Si(111) with one H on each top Si atom, etch step (*Si)SiF3 + HF(g) + H2O(g) → *SiH + H2O(g) + SiF4(g) (HF breaking the last Si-Si back bond, with H2O as the proton's relay; once the site has reacted with 2 HF), cell area 1.15 nm² / HSE06-D3(BJ)//r2SCAN+rVV10 with a CCSD(T) cluster correction (remark: r2SCAN+rVV10 missed its lab check on barriers; a lower path may exist) / barrier height measured from the adsorbed state 1.31 eV / transition state energy with respect to the separated reactants 0.63 eV / reverse activation energy from the adsorbed products 2.11 eV / overall energy barrier, desorption included (largest energy rise from any state to any later state) 1.39 eV
otherwise H-covered 4H-SiC(0001) with bilayer steps, reaction PH3(g) → PH2* + H* (dissociative adsorption; PH2 goes to the Si atom and H to the C atom) at an atom of a step's edge and a top atom bonded to it (bare C and bare Si), 2.62 nm² cell / ωB97M-V//r2SCAN+rVV10 (remark: r2SCAN+rVV10 missed its lab check on barriers) / ΔE‡ (from the adsorbed state) 0.87 eV / ETS relative to separated reactants -0.19 eV / Ea,rev 3.04 eV
β-Si3N4(0001) with 6.0 NH2 and 6.0 NH per nm², etch step (*N)SiF3 + H2O(g) → *NH + SiF3(OH)(g) (H2O breaking the last Si-N back bond; once the site has reacted with 2 HF; the site also has a dative bond), 1.50 nm² cell / ωB97M-V//r2SCAN+rVV10 (remark: r2SCAN+rVV10 missed its lab check on barriers; the reference surface relaxed to a lower form) / barrier height measured from the adsorbed state 1.21 eV / transition state energy with respect to the separated reactants 0.68 eV / reverse activation energy from the adsorbed products 1.67 eV
α-cristobalite SiO2(101) surface with 4.9 single silanol groups/nm², reaction O-SiI3* + H → O-SiI2* + HI (ligand's removal by a hydrogen atom; following O-H* + SiI4 → O-SiI3* + HI; the grafted Si is bonded to one O of the surface), simulation cell of area 1.63 nm² / r2SCAN+rVV10 (remark: not checked against measurements; no saddle was found) / activation barrier (from the start of the path) 0.00 eV / overall activation energy (maximum energy increase from any state to any later state, including desorption) 0.37 eV
bare amorphous HfO2, reaction aniline → NHPh* + H* (by N-H scission), 1.19 nm² cell / HSE06-D3(BJ)//r2SCAN+rVV10 (remark: r2SCAN+rVV10 missed its lab check on barriers; one patch of a glass that a learned potential made) / barrier height measured from the adsorbed state 0.66 eV / ETS relative to the separated reactants -1.64 eV
Cl-passivated Si(001)-(2×1), reaction Si2H6(g) + Cl* → SiH3* + SiH3Cl(g) (exchange with a surface group; the two bonds swap partners) at a surface Ge atom next to Si, surface supercell of 2.36 nm² / HSE06-D3(BJ)//r2SCAN+rVV10 (remark: not checked against measurements) / ΔE‡ (from the adsorbed state) 2.12 eV / ETS relative to separated reactants 1.81 eV / reverse activation energy from the adsorbed products 2.48 eV
H-covered Si0.75Ge0.25(001)-2×1, reaction H* + H* → H2(g) (recombinative desorption) at neighbouring atoms of two dimers in one row (Si-H and Si-H), surface supercell of 2.41 nm² / HSE06-D3(BJ)//r2SCAN+rVV10 (remark: r2SCAN+rVV10 missed its lab check on barriers; one random arrangement of the alloy) / E_act 2.32 eV / reverse activation energy from the adsorbed products 0.05 eV / overall activation energy, largest rise from any state to a later one, with desorption included 2.35 eV
fluorine-passivated α-Al2O3(0001) with 15.3 fluorine atoms per nm², ligand transfer F* + TiCl4 → Cl* + TiFCl3, which hands Cl to a top Al atom (originally bonded to 3 O and 3 F), cell area 1.37 nm² / r2SCAN+rVV10 (remark: this method missed its lab check on barriers; a surface atom is also pulled from its site) / barrier height measured from the adsorbed state 2.49 eV / transition state energy with respect to the separated reactants 2.15 eV / reverse activation energy from the adsorbed products 0.71 eV
hydroxyl-covered β-Ga2O3(010) surface bearing 5.8 terminal and 5.8 bridging OH groups nm⁻², reaction (O)2GaMe* + H2O → (O)2Ga(OH)* + CH4 (co-reactant's ligand exchange; following O-H* + GaMe3 → O-GaMe2* + CH4 and then O-H* + O-GaMe2* → (O)2GaMe* + CH4; the grafted Ga is bonded to two O and two OH of the surface), surface supercell of 1.37 nm² / RPBE//r2SCAN+rVV10 (remark: r2SCAN+rVV10 missed its lab check on barriers; a higher saddle may lie on the way; a lower path may exist; the barrier may be largely the molecule's release from another site) / ΔE‡ (from the adsorbed state) 1.46 eV / ETS relative to separated reactants 1.08 eV / reverse activation energy from the adsorbed products 1.19 eV
fluorinated rutile SnO2(110), with 4.7 terminal F and 4.7 bridging F per nm², etch step *SnF + *O + HF(g) + HF(g) → *SnF-F + *O-H + HF(g) (HF splitting its H-F bond over SnF and O, with a second HF as the proton's relay), in-plane cell area of 1.29 nm² / RPBE//r2SCAN+rVV10 (remark: not checked against measurements; a higher saddle may lie on the way; sensitive to the slab's thickness; the saddle covers only a later part of the step) / barrier height ΔE‡ above the adsorbed pre-reaction complex 1.69 eV / TS energy relative to isolated reactants 1.59 eV
H/Ge(100)-(2×1) at one H per dimer atom, reaction Ge-H* + SiMe3(NMe2) → Ge-NMe2* + SiHMe3 (SiMe3(NMe2) = (dimethylamino)trimethylsilane), supercell area of 1.28 nm² / optB88-vdW//r2SCAN+rVV10 (remark: r2SCAN+rVV10 missed its lab check on barriers) / barrier height measured from the adsorbed state 1.50 eV / ETS relative to the separated reactants 0.89 eV
amorphous SiCN:H dielectric whose H atomic fraction is 39% (represented by Si36N22C28H54), reaction Si-C + CH3OH → Si-OCH3 + H-C of one molecule with one Si-C bond, for the bond with the lowest-lying transition state identified / r2SCAN+rVV10 (remark: barely checked against measurements; the glass is a bond-switching model; probably about 0.2 eV too low, to judge by coupled cluster on molecules) / reaction barrier measured from the molecule's most stable state beside the bond 0.93 eV
bare Rh(111), reaction Me* + H* → CH4 (ligand's removal by adsorbed hydrogen; following CH4 → Me* + H*), 0.99 nm² cell / rev-vdW-DF2//r2SCAN+rVV10 (remark: not checked against measurements; its electronic state is in doubt; r2SCAN+rVV10's magnetism here may be an artefact; the reference surface isn't in its lowest form) / E_act 0.54 eV / reverse activation energy from the adsorbed products 0.62 eV
bare (0001) face of ruthenium, reaction [C2H3O2]* + MoO2Cl2 → Cl* + [C2H3O2]MoO2Cl* at a full inhibitor layer of acetic acid (bound by AcOH → C2H3O2* + ½ H2; 7.6 per nm²), supercell area of 1.57 nm² / optB88-vdW//r2SCAN+rVV10 (remark: not checked against measurements; a lower path may exist; an unconfirmed saddle; the adsorbed precursor is ionized, so this holds only at about one per cell) / barrier height measured from the adsorbed state 1.72 eV